monoclinic hafnium(IV) oxide, barium–fluorine complex (Ba_{Hf}–F_{O}), lowest-energy configuration for each charge state / HSE (remark: not checked against measurements) / change in formation energy at a hydrostatic volume change of -1.5% (charge -3, Fermi level at the valence band top): 414 meV / change in formation energy at a hydrostatic volume change of +1.5% (charge -3, Fermi level at the valence band top): -363 meV / change in formation energy at -2% biaxial strain in the (001) plane (charge -3, Fermi level at the valence band top): 791 meV / change in formation energy at -1% strain under uniaxial stress along [100] (charge -3, Fermi level at the valence band top): 162 meV / change in formation energy at +1% strain under uniaxial stress along [100] (charge -3, Fermi level at the valence band top): -170 meV
Ir(111), with a quarter layer of O in fcc hollows (2×2), Br atom (bonded to Ir of the surface) of adsorbed atomic Br, coverage 0.98 per nm² / RPBE ΔSCF on r²SCAN+rVV10 geometries / core-level Br 3d5/2 binding energy (from the Fermi level, calibrated to one measured line): 67.52 eV
ZnInGaO4 (space group R3m), Mn on Ga's site, ordered model, neutral, 4 unpaired electrons, averaged over directions / HSE06 (partly with r²SCAN force constants) + T-matrix and Boltzmann transport (remark: the same calculation in r2SCAN missed its lab check; leaves out scattering by the defect's spin or reorientation; the real, disordered material conducts heat much less well) / lattice thermal conductivity at 300 K (1e17 defects/cm³): 24.6 W/(m K) / lattice thermal conductivity at 300 K (1e18 defects/cm³): 24.6 W/(m K) / lattice thermal conductivity at 300 K (1e19 defects/cm³): 24.6 W/(m K) / lattice thermal conductivity at 300 K (1e20 defects/cm³): 24.0 W/(m K) / lattice thermal conductivity at 300 K (1e21 defects/cm³): 20.7 W/(m K)
MFM capacitor at V = 0 (film: Pca21 Hf0.5Zr0.5O2 (111), both electrodes: Ru (0001)), 6 cation monolayers, chemically ordered alloy, epitaxially strained hcp Ru, ideal abrupt monodomain, nonpolar reference cubic fluorite, Nb substituted for the electrode metal in the plane next to the film at the top interface, P pointing into the top interface / LDA on r²SCAN+rVV10 geometries (remark: not checked against measurements; the film became distorted at an interface) / out-of-plane electric field in the film (negative if it opposes the polarization): -3.3 MV/cm
4H-SiC (P63mc) with Se on 2.78% of the C sites (1.3×10²¹ cm⁻³), periodic array of neutral dopants, site beside 4 Si (hexagonal), at the undoped r2SCAN lattice, site symmetry m, no spin-orbit coupling / HSE06 on r²SCAN geometries (remark: not checked against measurements; another form is close in energy, and other methods may prefer it; the conduction band edge is ill-defined) / shift on doping of the lowest level into which the conduction band edge splits: -0.972 eV / spectral weight of the lowest level into which the conduction band edge splits: 28 % / shift on doping of the second-lowest level into which the conduction band edge splits: -0.074 eV / spectral weight of the second-lowest level into which the conduction band edge splits: 49 % / shift on doping of the third-lowest level into which the conduction band edge splits: 0.420 eV / spectral weight of the third-lowest level into which the conduction band edge splits: 17 %
reaction Al(N(CH3)2)(Me-amd)* → Al(N(CH3)2)* + Me-amd* on Al/Cu-terminated η2-CuAl(001) (axes b < c < a), Me-amd: N,N'-dimethylacetamidinate / r²SCAN+rVV10//rev-vdW-DF2 (remark: this method puts whole depositions too far uphill) / reaction energy (each species adsorbed separately): -0.25 eV
the reaction MoHCp(CO)3* → MoHCp(CO)2* + CO* on Mo(110) precovered with 9.1 NH per nm², 1.75 nm² cell / r²SCAN+rVV10//rev-vdW-DF2 (remark: the same calculation in rev-vdW-DF2 missed its lab check on clean surfaces' barriers; an adsorbed state may be short-lived; it may split as it lands; the layer has a lower arrangement that the search missed) / activation barrier from the adsorbed reactant: 0.31 eV
the aqueous cleavage of the Si-N bond of SiF3-NHCH3 (a cluster model of SiCN) by H3PO4, 3 further explicit waters, etchant at 1 mol/L, associative path / ωB97M-V/C-PCM//B3LYP-D4 (remark: this method missed its lab check; ωB97M-V's Si-N barriers are far below those from measured etch rates) / Gibbs energy barrier at 25 °C (largest rise from the reactants or any minimum reached first): 66.0 kJ/mol / log10 of the Eyring rate per bond in s⁻¹ (25 °C, 1 mol/L of etchant): 1.2
Ni(CH3)Cl(a) → NiCl(a) + CH3(a) at the Al-terminated NiAl(100) surface / RPBE//rev-vdW-DF2 (remark: this method puts whole depositions too far uphill) / reaction energy (each species adsorbed separately): -0.27 eV
gaseous SbH2(NCO), name: dihydrido(isocyanato)antimony / binary-encounter-Bethe (BEB) theory on G0W0 levels//ωB97X-D3(BJ) (remark: not checked against measurements) / total electron-impact ionization cross section at 70 eV: 9.77 Å² / total electron-impact ionization cross section at 100 eV: 9.50 Å² / total electron-impact ionization cross section at 200 eV: 7.55 Å² / total electron-impact ionization cross section at 500 eV: 4.44 Å² / total electron-impact ionization cross section at 1000 eV: 2.70 Å²
WO2Cl2(a) → WO2Cl(a) + Cl(a) on Si-terminated t-WSi2(112) predosed to a coverage of 18.5 W atoms/nm², slab area 1.24 × 10⁻¹⁴ cm² per cell / harmonic transition-state theory on optB88-vdW//rev-vdW-DF2 (remark: the same calculation in rev-vdW-DF2 missed its lab check on clean surfaces' barriers; the surface itself rearranges; an adsorbed state may be short-lived; it may split as it lands; the layer is metastable; may be too fast, as any rise to the separated fragments isn't counted) / log10 of the forward rate constant in s⁻¹ (200 °C): 9.1 / log10 of the forward rate constant in s⁻¹ (300 °C): 9.8 / log10 of the forward rate constant in s⁻¹ (400 °C): 10.3
Mo 2-mer on clean Si(100) reconstructed p(2×2) with buckled dimers, best structure from the search, no reaction with the substrate / GGA-PBEsol (remark: the same calculation in r2SCAN+rVV10 missed its lab check; may include a change of the surface itself; the intact adatom is only metastable; rests on an intact structure that is metastable against reacting with the surface) / binding energy per atom against isolated adatoms (positive if bound): -0.10 eV / energy to detach one atom as an isolated adatom: -0.20 eV